Calculated properties

Q: What does PBE give for Hf₂ZrFe₆Ni₃ in R3̄m, #166?
A: The net magnetization is 1.0 μ_B/atom.